First-principles data

Compound, Symmetry, Case, Functional, Remark, VBM depth below vacuum [eV], experimental value
ScNb3O9, P21/m, (10-2) surface, r²SCAN, -, 7.18, -
InMgCuTe3(011) slab, #20, -, r²SCAN, -, 5.12, -
AlNdBaO4(110) slab, #107, -, r²SCAN, 4f levels left out, 5.09, -
RuGd2LiO6(10-2) slab, #14, -, r²SCAN, -, 5.01, -
α-NaFeO2-type SrHfN2, R-3m, (10-14) surface, r²SCAN, -, 2.93, -
ordered Mg0.2Cd0.8S(210) slab, #82, -, r2SCAN+rVV10, -, 6.34, -
RuY3O6(0001) slab, #148, -, r²SCAN, -, 4.06, -
antifluorite dirubidium telluride(111) slab, #225, -, r²SCAN, -, 3.34, Rb2Te (phase not stated): ionisation energy 3.7 eV (photoemission threshold)